Calculated properties

Calculations on Mg2CdZn2O5 in R3m with DFT (r2SCAN) yield a min. optical phonon freq. at Γ (imag. as negative) of 44.94 cm-1, an average κL at room temperature of 18.02 W m⁻¹ K⁻¹, a κL (⊥ c, 300 K) of 23.78 W m⁻¹ K⁻¹ and an average lattice thermal conductivity of the isotopically pure crystal at room temperature of 19.14 W m⁻¹ K⁻¹.
Calculations on Fr2Se2S in Cmc21 with DFT (r2SCAN) yield a me* of 0.62 m0.